Calculated properties

At the optB88-vdW//r2SCAN+rVV10 level, GeH4 adsorbed on a-HfO2 with a surface OH coverage of 6.7 per nm² (1.19 nm² cell) (remark: not checked against measurements; one patch of a glass that a learned potential made) shows an adsorption energy for molecular (undissociated) adsorption, negative if favorable of -0.44 eV.
According to r2SCAN-D4//rev-vdW-DF2, solid Zn(tmeda)(OAc)2 (molecular crystal, space group C2/c, 2 formula units per primitive cell) (remark: the same calculation in rev-vdW-DF2 missed its lab check on differences between like compounds; the molecule's bonding changes as it leaves the crystal) has a sublimation energy excluding zero-point and thermal contributions of 127.2 kJ/mol, an enthalpy of sublimation at 298 K, estimated as the static sublimation energy minus 2RT of 122.3 kJ/mol and a DFT-D4 dispersion term in the electronic sublimation energy of 63.9 kJ/mol.
According to rev-vdW-DF2, the reaction Rh(acac)(cod)* + O* → Rh(cod)* + CH3C(O)2CHC(CH3)O* on Rh(111) (acac: acetylacetonate, cod: 1,5-cyclooctadiene) (remark: this method missed its lab check; the saddle is only one stage's, and another may be higher; DFT didn't follow the whole path) has an Ea relative to separately adsorbed reactants of 1.28 eV.
According to LAK on r2SCAN geometries, an O atom (bonded to 3 In and 1 Zn; 3.78 Å from the defect) at interstitial H (charge +1; as a hydroxyl; nearest metals Zn at 2.6 Å, Zn at 2.6 Å, Zn at 2.7 Å, In at 2.9 Å and Ga at 3.1 Å) in amorphous InGaZnO4 generated with a cooling rate of 270 K/ps (remark: such values missed their lab check; a learned potential made the glass) has an oxygen-17 quadrupolar coupling C_Q of -1.61 MHz.
At the DD-PBE0 + transition-state theory with r2SCAN prefactors level, oxygen vacancy (V_O) in amorphous indium gallium oxide with In:Ga = 2:1 (180-atom sample no. 8) (remark: a learned potential made the glass; not checked against measurements; the highest saddle's energy is only estimated) shows a log₁₀ Dq (cm² s⁻¹), q = +2, at 100 °C of -17.7, a log₁₀ Dq (cm² s⁻¹), q = +2, at 200 °C of -14.2, a log₁₀ Dq (cm² s⁻¹), q = +2, at 300 °C of -12.0 and a log₁₀ Dq (cm² s⁻¹), q = +2, at 400 °C of -10.5.
At the r2SCAN-D4//ωB97X-D3(BJ) level, the gas-phase dissociative electron attachment e⁻ + SiCl2(OMe) → SiCl(OMe)⁻ + Cl (remark: not checked against measurements) shows a thermochemical threshold Eth(0 K) of 2.40 eV.
At the DFT-r2SCAN level, an H that isn't a hydroxyl's at interstitial H (charge 0; with a neutral H atom or a hole on O) in amorphous InGaZnO_x (In/Ga/Zn molar ratio 1/3/2) (remark: a learned potential made the glass; such forms are almost never the stable ones; most sites ionize in HSE06) shows a site-averaged isotropic hyperfine constant of ¹H (9 sites) of 896 MHz, a minimum isotropic ¹H HFCC across 9 sites of 255 MHz, a maximum isotropic ¹H hyperfine coupling constant over 9 sites of 1226 MHz and a standard deviation (1σ) of the ¹H isotropic hyperfine coupling constant over 9 sites of 289 MHz.
According to ωB97M-V//r2SCAN+rVV10, dicarbonyl(methylcyclopentadienyl)(nitrosyl)molybdenum adsorbed on β-Si3N4(0001) slab carrying 6.0 OH and 6.0 NH surface groups per nm² (1.50 nm² cell) (remark: not checked against measurements; the slab has a lower form) has an adsorption energy for molecular (undissociated) adsorption, negative if favorable of -0.89 eV.